{"compound": "Ca3PdZn8 intermetallic", "space_group": "C2/m, #12", "system": "(100) slab, 8.7 Å slab", "method": "GGA-PBEsol", "surface energy per unit area [J/m²]": 0.93}
{"compound": "praseodymium nickel germanide (PrNiGe2)", "space_group": "Cmcm, #63", "system": "(001) slab, 4.2 Å slab", "method": "PET-OMat-S (machine-learned potential)", "surface energy per unit area [J/m²]": 1.06}
{"compound": "cobalt gallium germanide (Co4Ga3Ge)", "space_group": "P4/mmm, #123", "system": "(110) slab, 8.0 Å slab", "method": "PET-OMat-S (machine-learned potential)", "surface energy per unit area [J/m²]": 1.08}
{"compound": "W4Rh5Zn intermetallic", "space_group": "P4/mmm, #123", "system": "(110) slab, 7.8 Å slab", "method": "PET-MAD-S 1.6 (machine-learned potential)", "surface energy per unit area [J/m²]": 3.07}
{"compound": "titanium rhodium phosphide (TiRhP)", "space_group": "P-62m, #189", "system": "(10-10) slab, 16.2 Å slab", "method": "SevenNet-l3i5 (machine-learned potential)", "surface energy per unit area [J/m²]": 1.23}
{"compound": "Sr2CaMg3 intermetallic", "space_group": "P4/mmm, #123", "system": "(110) slab, 8.6 Å slab", "method": "HSE06 hybrid DFT", "remark": "doubtful: it includes the strain energy of another functional's geometry", "surface energy per unit area [J/m²]": 0.52}
{"compound": "Nb7Ir6 intermetallic", "space_group": "R-3m, #166", "system": "(10-11) slab, 8.9 Å slab", "method": "PET-OMAD-S (machine-learned potential)", "surface energy per unit area [J/m²]": 2.69}
{"compound": "magnesium cadmium zinc selenide (MgCd2Zn2Se5)", "space_group": "R3m, #160", "system": "(11-20) slab, 6.2 Å slab", "method": "MACE-MPA-0 (machine-learned potential)", "surface energy per unit area [J/m²]": 0.31}
{"compound": "B2 Ga2 In1 Sb5", "space_group": "R3m, #160", "system": "(11-20) slab, 4.1 Å slab", "method": "GGA-PBEsol", "surface energy per unit area [J/m²]": 0.37}
{"compound": "Hf4CuZn", "space_group": "P4/mcc", "system": "(101) surface, 3.9 Å film", "method": "r2SCAN meta-GGA", "surface energy per unit area [J/m²]": 1.92}
{"compound": "Pb2SnSSe2", "space_group": "P-3m1", "system": "(11-20) surface, 8.5 Å film", "method": "r2SCAN+rVV10", "remark": "doubtful: it includes the strain energy of another functional's geometry", "surface energy per unit area [J/m²]": 0.42}
{"compound": "Ta5Fe intermetallic", "space_group": "P4/mmm, #123", "system": "(110) slab, 9.0 Å slab", "method": "HSE06 hybrid DFT", "remark": "doubtful: it includes the strain energy of another functional's geometry", "surface energy per unit area [J/m²]": 2.60}
{"compound": "Fe4Pd5 intermetallic", "space_group": "I4/mmm, #139", "system": "(100) slab, 8.0 Å slab", "method": "GGA-PBEsol", "surface energy per unit area [J/m²]": 2.06}
{"compound": "silver sesquioxide (Ag2O3)", "space_group": "Fdd2, #43", "system": "(110) slab, 8.1 Å slab", "method": "PET-MAD-S 1.6 (machine-learned potential)", "surface energy per unit area [J/m²]": 0.82}
{"compound": "In4 Sb1 Te3", "space_group": "I4/mmm, #139", "system": "(100) slab, 6.1 Å slab", "method": "r2SCAN meta-GGA", "surface energy per unit area [J/m²]": 0.17}
{"compound": "vanadium niobium oxide (VNbO4)", "space_group": "Pbcn, #60", "system": "(010) slab, 5.7 Å slab", "method": "r2SCAN meta-GGA", "surface energy per unit area [J/m²]": 1.01}
{"compound": "Pd2Au3Sn2 intermetallic", "space_group": "C2/m, #12", "system": "(010) slab, 5.2 Å slab", "method": "HSE06 hybrid DFT", "remark": "doubtful: it includes the strain energy of another functional's geometry", "surface energy per unit area [J/m²]": 0.96}
{"compound": "ErGa intermetallic", "space_group": "Cmcm, #63", "system": "(100) slab, 4.3 Å slab", "method": "MACE-MPA-0 (machine-learned potential)", "surface energy per unit area [J/m²]": 1.28}
{"compound": "zirconium cobalt arsenide (ZrCo2As2)", "space_group": "P4/nmm, #129", "system": "(100) slab, 7.9 Å slab", "method": "GGA-PBEsol", "surface energy per unit area [J/m²]": 1.32}
{"compound": "Nb2WSi2", "space_group": "P4/mbm", "system": "(100) surface, 13.1 Å film", "method": "GGA-PBEsol", "surface energy per unit area [J/m²]": 2.63}
{"compound": "B2 LuCd", "system": "(110) slab, 7.7 Å slab", "method": "r2SCAN+SOC", "surface energy per unit area [J/m²]": 1.15}
{"compound": "Mn2FePtNi2 intermetallic", "space_group": "P4mm, #99", "system": "(110) slab, 5.8 Å slab", "method": "GGA-PBEsol", "surface energy per unit area [J/m²]": 2.25}
{"compound": "Sc3RuGa2Al3 intermetallic", "space_group": "P-62m, #189", "system": "(10-10) slab, 5.7 Å slab", "method": "MACE-MPA-0 (machine-learned potential)", "surface energy per unit area [J/m²]": 1.35}
{"compound": "Ba3Ag2Sn2 intermetallic", "space_group": "C2/m, #12", "system": "(010) slab, 7.4 Å slab", "method": "HSE06 hybrid DFT", "remark": "doubtful: it includes the strain energy of another functional's geometry", "surface energy per unit area [J/m²]": 0.61}